Calculated properties

NH2 adsorbed on aminated monoclinic HfO2(001), with 3.8 bridging NH2 and 3.8 bridging OH per nm², undissociated, 0.95 molecules/nm² by r2SCAN+rVV10 (remark: the surface is metastable, as it has a lower form) -> shortest N-Hf bond length between adsorbate and surface 2.25 Å, maximum adsorption-induced N–H bond length change -0.010 Å